Simulation summary

Crystal, Space group, Method, Remark, Result
PRhTa, P6̄2m, DFT (r2SCAN), -, states at Fermi level with spin-orbit coupling 0.36 per eV per atom; cohesive energy with spin-orbit coupling 6.22 eV/atom
Ca6RuN5, Cmcm, DFT (r2SCAN), -, hole mass (along b) 6.8 m_e; hole mass (along a) 19 m_e
C₈H₁₂MnN₁₀O₂, Cc, r2SCAN+rVV10, -, electron mass (along b) 21 m_e; electron mass (at 2° from [10−1]) 29 m_e; electron mass (at 9° from [101]) 43 m_e
LaNNi₂Si₂, I4/mmm, DFT (r2SCAN), -, quadrupole coupling size (Ni) 12.6 MHz; highest NQR line (Ni) 6.30 MHz; field gradient Vzz (Si) 0.25 ×10²¹ V/m²; field gradient's asymmetry (Si) 0.00; field gradient Vzz (N) 0.28 ×10²¹ V/m²; field gradient's asymmetry (N) 0.00
ordered Hf₀.₅Zr₀.₅Co, Cmcm, DFT (r2SCAN), -, mean Bader charge (Hf) 1.34 e; mean Bader charge (Zr) 1.38 e; mean Bader charge (Co) -1.36 e
Au₃Ba₂In, Fmmm, DFT (r2SCAN), -, "electrons per atom (filled shells, In 5p) 2.6; band centre from the Fermi level (filled shells, In 5p) -2.13 eV"
Ga₉Hf₂Y, P4/mmm, DFT (r2SCAN), -, resistivity times mean free path along worst axis 13.9 ×10⁻¹⁶ Ω m²
I₃Nb, C2/m, r2SCAN+rVV10, -, "sizes of spin moments (with spin-orbit coupling, Nb) 1.13 μB"
Hf₃SnTi₂, Cmmm, DFT (r2SCAN), -, calculated band gap 0.00 eV
AsNb₂Ta, I4̄, DFT (r2SCAN), -, mean Bader charge (Ta) 0.38 e; mean Bader charge (Nb) 0.58 e; mean Bader charge (As) -1.54 e
NbPd₂Te₃, P2₁/m, r2SCAN+rVV10, -, colour CIELAB (L*) 73; colour CIELAB (a*) 0.00; colour CIELAB (b*) -1; colour CIELAB (C*) 1
CoLaRuSi₂, I4̄m2, DFT (r2SCAN), -, plasma frequency 3.90 eV; rms Fermi velocity 4.09 ×10⁵ m/s; resistivity times mean free path 15.3 ×10⁻¹⁶ Ω m²; lowest plasma frequency 3.09 eV; highest plasma frequency 5.16 eV; resistivity times mean free path along best axis 9.73 ×10⁻¹⁶ Ω m²
CsTl2TeSe, P21/m, r2SCAN+rVV10, -, interband ε2 (0.5 eV) 0.69; interband ε2 (0.75 eV) 0.93; interband ε2 (1 eV) 0.62; interband ε2 (1.25 eV) 1.9; interband ε2 (1.5 eV) 3.5; interband ε2 (2 eV) 5.0
CoNa₂O₁₀Si₄, P1̄, r2SCAN+U, -, bulk modulus 55 GPa
C6H9N3S, P-1, r2SCAN+rVV10, -, energy above hull 179 meV/atom; cohesive energy 4.53 eV/atom; density 1.46 g/cm³
STeZr, C2/m, r2SCAN+rVV10, -, elastic constant (C46) -11.1 GPa
Cl₆K₂LiTm, P2₁/c, hybrid DFT (HSE06), 4f levels left out, calculated band gap 6.99 eV
Au₂Ba₄In, Cmmm, DFT (r2SCAN), -, permittivity at 633 nm (ε1) -4.1; permittivity at 633 nm (ε2) 6.5
CsMoNbO₆, P3, DFT (r2SCAN), -, distance to the next valence band 0.20 eV
CsZnPO4, Pnma, DFT (r2SCAN), -, "electrons per atom (filled shells, Cs 5p) 6.0; band centre from the valence band top (filled shells, Cs 5p) -6.40 eV; electrons per atom (filled shells, Zn 3d) 9.9; band centre from the valence band top (filled shells, Zn 3d) -3.86 eV; electrons per atom (filled shells, P 3p) 1.0; band centre from the valence band top (filled shells, P 3p) -4.85 eV"
Au₇Ba₂Ge, P4̄m2, DFT (r2SCAN), -, "electrons per atom (filled shells, Ba 5p) 6.0; band centre from the Fermi level (filled shells, Ba 5p) -13.61 eV; electrons per atom (filled shells, Au 5d) 9.8; band centre from the Fermi level (filled shells, Au 5d) -4.19 eV; electrons per atom (filled shells, Ge 4s) 1.7; band centre from the Fermi level (filled shells, Ge 4s) -8.23 eV"
CaFeLaO₄, I4mm, r2SCAN+U, -, quadrupole coupling size (La) 74.3 MHz; highest NQR line (La) 15.9 MHz; field gradient Vzz (Fe) 6.34 ×10²¹ V/m²; field gradient's asymmetry (Fe) 0.00
IrPdZnSn, I-4m2, DFT (r2SCAN), -, states at the Fermi level per eV per atom of its element (Ir 5d) 0.41; states at the Fermi level per eV per atom of its element (Pd 4d) 0.22; states at the Fermi level per eV per atom of its element (Zn 3d) 0.008; states at the Fermi level per eV per atom of its element (Sn 5s) 0.054; states at the Fermi level per eV per atom of its element (Sn 5p) 0.30
Ba2CaAl2Sb4, C2/m, r2SCAN+rVV10, -, volume 32.1 Å³ per atom
Br₂Ca₂O₅Ti₂, I4/mmm, hybrid DFT (HSE06), -, calculated band gap 3.70 eV
C14 Os₂Pu, -, DFT (r2SCAN), -, absorption of a small sphere in water (400 to 700 nm) 9.9 μm²/μm³; absorption of a small sphere in water (700 to 1350 nm) 2.8 μm²/μm³
Sr4MnTaO8, Cmmm, r2SCAN+U, -, electron density of states mass 1.8 m_e; effective density of conduction states at 300 K 6.3e+19 per cm³; distance to the next conduction band of its spin 1.20 eV; hole mass 0.73 m_e; hole density of states mass 2.1 m_e; effective density of valence states at 300 K 7.6e+19 per cm³
S₈Sc₅Tl, C2/m, DFT (r2SCAN), -, nearest neighbours (Sc–S) 2.51 Å; nearest neighbours (Tl–S) 3.42 Å
Ba5Ga5As, P-6m2, DFT (r2SCAN), -, bulk modulus 34 GPa
CsNa3Tl2I6, C2/m, r2SCAN+rVV10, -, volume 39.2 Å³ per atom
CuF₆LiRb, Imma, DFT (r2SCAN), -, nearest neighbours (Cu–F) 1.79 Å; nearest neighbours (Li–F) 1.85 Å; nearest neighbours (Rb–F) 2.74 Å
LaO₂, P1̄, hybrid DFT (HSE06), -, sizes of the largest moments within atomic spheres (O) 0.31 μB